DFT-r2SCAN predicts that Ta4W5 [P-3m1] has a states at the Fermi level of 0.59 per eV per atom.
DFT-r2SCAN predicts that Y₂Ga₃Ge [Pmm2, orthorhombic] has a states at the Fermi level of 0.29 per eV per atom.
r2SCAN+rVV10 gives Ta₂IrTe₆ [C2/m, monoclinic] a states at the Fermi level of 0.44 per eV per atom.
DFT-r2SCAN gives Mn₈N [P4₂/mnm, tetragonal] a states at the Fermi level of 0.60 per eV per atom.
DFT-r2SCAN gives RbNiPu2S4 [Cmcm] a states at the Fermi level of 0.34 per eV per atom.
r2SCAN+U gives Rb₂CeNb₂O₇ [Cmcm, orthorhombic] a states at the Fermi level of 0.12 per eV per atom.
DFT-r2SCAN predicts that ScMg₂Zr₄ [Cmmm, orthorhombic] has a states at the Fermi level of 0.83 per eV per atom.
DFT-r2SCAN predicts that Rh2Zn5Ga [Pbam] has a states at the Fermi level of 0.37 per eV per atom.
DFT-r2SCAN gives Tb₅Ge₃C [P6₃/mcm, hexagonal] a states at the Fermi level of 0.76 per eV per atom.
DFT-r2SCAN predicts that CaYNi₄P₄ [P4/mmm, tetragonal] has a states at the Fermi level of 0.36 per eV per atom.
DFT-r2SCAN predicts that Ba₅Mg₄In [P4/mmm, tetragonal] has a states at the Fermi level of 0.77 per eV per atom.
DFT-r2SCAN predicts that EuAu₃ [Cmcm, orthorhombic] has a states at the Fermi level of 0.47 per eV per atom.
DFT-r2SCAN predicts that Y₆ZnIn₅ [Cmmm, orthorhombic] has a states at the Fermi level of 0.47 per eV per atom.
DFT-r2SCAN predicts that Ni₄Pt₇ [P1̄, triclinic] has a states at the Fermi level of 0.83 per eV per atom.
DFT-r2SCAN predicts that ScPtGe [P6̄2m, hexagonal] has a states at the Fermi level of 0.27 per eV per atom.
DFT-r2SCAN gives Li₂ZnGe [P6₃/mmc, hexagonal] a states at the Fermi level of 0.078 per eV per atom.
DFT-r2SCAN gives Ti2TaIn [P4/mmm] a states at the Fermi level of 0.65 per eV per atom.
DFT-r2SCAN gives Sc₂NiGe₂ [P4/mbm, tetragonal] a states at the Fermi level of 0.45 per eV per atom.
DFT-r2SCAN predicts that La₂Rh₄AlGe₃ [P4̄m2, tetragonal] has a states at the Fermi level of 0.76 per eV per atom.
DFT-r2SCAN gives Y₂Si [P6̄2m, hexagonal] a states at the Fermi level of 0.35 per eV per atom.
DFT-r2SCAN predicts that ZrFeCoSi₂ [I4̄m2, tetragonal] has a states at the Fermi level of 0.50 per eV per atom.
DFT-r2SCAN predicts that La₃Cu₃Al₈ [Immm, orthorhombic] has a states at the Fermi level of 0.44 per eV per atom.
r2SCAN+rVV10 predicts that Na₃Cl [P4/mmm, tetragonal] has a states at the Fermi level of 0.28 per eV per atom.
DFT-r2SCAN predicts that Mn₃Rh₄Sn [I4/mmm, tetragonal] has a states at the Fermi level of 0.47 per eV per atom.
r2SCAN+rVV10 predicts that BaGe2Te4 [I4/m] has a states at the Fermi level of 0.26 per eV per atom.
DFT-r2SCAN gives CaPdSi₂ [Cmcm, orthorhombic] a states at the Fermi level of 0.33 per eV per atom.
DFT-r2SCAN predicts that MgCu₇ [Fm3̄m, cubic] has a states at the Fermi level of 0.31 per eV per atom.
r2SCAN+rVV10 predicts that LiTl3U2Se6 [C2/m] has a states at the Fermi level of 0.19 per eV per atom.
DFT-r2SCAN predicts that Au₆Zn₅Ga [Cmmm, orthorhombic] has a states at the Fermi level of 0.23 per eV per atom.
DFT-r2SCAN predicts that K4Sc3US8 [R-3m] has a states at the Fermi level of 0.083 per eV per atom.
DFT-r2SCAN gives CoRh₂Ga₃ [P4/mmm, tetragonal] a states at the Fermi level of 0.28 per eV per atom.
DFT-r2SCAN gives Sc3Fe7Al2 [R-3m] a states at the Fermi level of 0.57 per eV per atom.